According to PBEsol, Nb2GaSb3 (space group P-4m2) has a phonon-limited resistivity at 300 K of 48.5 μΩ cm. At the r2SCAN level, TiMoTc2 (space group Fm-3m) shows a phonon-limited resistivity at 300 K of 10.5 μΩ cm. At the PBEsol level, tetragonal Pt<sub>2</sub>BeZn intermetallic (space group No. 123) shows a phonon-limited resistivity at 300 K of 3.8 μΩ cm. At the PBEsol level, trigonal KPd<sub>3</sub>Bi<sub>4</sub> intermetallic (space group No. 164) shows a phonon-limited resistivity at 300 K of 33.8 μΩ cm. According to PBEsol, hexagonal YCuIn intermetallic (space group No. 189) has a phonon-limited resistivity at 300 K of 26.1 μΩ cm. According to r2SCAN, tetragonal MgPdCuBe intermetallic (space group No. 129) has a phonon-limited resistivity at 300 K of 7.1 μΩ cm. According to r2SCAN, KTi2CO2 (space group P-3m1) has a phonon-limited resistivity at 300 K of 34.6 μΩ cm. According to r2SCAN, tetragonal Y<sub>2</sub>CdH<sub>2</sub> (yttrium cadmium hydride) (space group No. 139) has a phonon-limited resistivity at 300 K of 25.9 μΩ cm. According to r2SCAN, tetragonal CaNiPdP<sub>2</sub> (calcium nickel palladium phosphide) (space group No. 119) has a phonon-limited resistivity at 300 K of 19.6 μΩ cm. In experiments on LaTe (Fm-3m), the resistivity is 50 μΩ cm (NaCl type). According to PBEsol, rock-salt LaTe (space group Fm-3m) has a phonon-limited resistivity at 300 K of 23.5 μΩ cm. According to PBEsol, LiAu5 (space group P-62m) has a phonon-limited resistivity at 300 K of 5.4 μΩ cm. At the r2SCAN level, LaIr2Si2 (space group I4/mmm) shows a phonon-limited resistivity at 300 K of 15.7 μΩ cm.